Calculated properties

[HSE06] 4H-SiC in #186, Sc at the Si position paired with interstitial C, 4H polytype, charge -2, spin 1/2, on the quasi-cubic site of Si, about Cs symmetry, nucleus: Si with 4 C at 1.86 to 1.89 Å, 4.41 Å from the atom with the most spin, mean of 2 alike: net spin on the atom (in its Voronoi cell) = 0.009 electrons, net s spin on the atom (in its PAW sphere) = 0.001 electrons, net p spin on the atom (in its PAW sphere) = 0.004 electrons, net d spin on the atom (in its PAW sphere) = 0.001 electrons
[DD-PBE0 on HSE06 geometries] monoclinic HfO2 in P21/c, Nb on Hf's site next to a vacancy of O, charge -1, spin 1, on the O site with 4 Hf at a mean 2.20 Å, about C1 symmetry, nucleus: Hf with 6 O at 2.00 to 2.27 Å, 3.28 Å from the atom with the most spin: net spin on the atom (in its Voronoi cell) = -0.006 electrons
[PBEsol on HSE06 geometries] rutile SnO2 in P42/mnm, Cr on Sn's site, charge -1, spin 3/2, about D2h symmetry, nucleus: Sn with 6 O at 2.03 to 2.09 Å, 3.68 Å from the atom with the most spin, mean of 4 alike (remark: not a gapped ground state in this method): net spin on the atom (in its Voronoi cell) = 0.005 electrons
[r2SCAN on HSE06 geometries] A-type La₂O₃, Si at the La position paired with an O vacancy, charge +2, spin 1/2, on the O site with 6 La at a mean 2.73 Å, about Cs symmetry, nucleus: La with 7 O at 2.38 to 2.75 Å, 6.13 Å from the atom with the most spin: net spin on the atom (in its Voronoi cell) = 0.001 electrons
[PBEsol on HSE06 geometries] HfZrO4 in Pc, W on Hf's site next to interstitial O, polar orthorhombic phase, Hf and Zr in alternate (001) planes, charge +1, spin 1/2, about C1 symmetry, nucleus: W with 7 O at 1.91 to 2.10 Å, part of the defect, 1.95 Å from the atom with the most spin (remark: this charge is never the stable one): net spin on the atom (in its Voronoi cell) = -0.021 electrons
[r2SCAN on HSE06 geometries] diamond cubic Si in Fd-3m, In on Si's site next to interstitial Cr, charge +1, spin 2, about Cs symmetry, nucleus: Si with 4 Si at 2.32 to 2.42 Å and 1 Cr at 2.52 Å, 2.52 Å from the atom with the most spin, mean of 2 alike: net spin on the atom (in its Voronoi cell) = 0.074 electrons
[r2SCAN on HSE06 geometries] zincite (ZnO), Os at the Zn position, charge +3, spin 1/2, about Cs symmetry, nucleus: Os with 5 O at 1.79 to 2.07 Å, part of the defect and with the most spin: net spin on the atom (in its Voronoi cell) = 0.659 electrons
[r2SCAN on HSE06 geometries] zincblende SiGe in #216, interstitial Mn, an ordered alloy, charge +2, spin 5/2, about Td symmetry, nucleus: Mn with 4 Si at 2.51 to 2.52 Å and 6 Ge at 2.83 Å, part of the defect and with the most spin: net spin on the atom (in its Voronoi cell) = 3.983 electrons